Simulation summary

Q: What does DFT (PBE) give for antifluorite diiridium phosphide?
A: The formation energy is -0.40 eV/atom.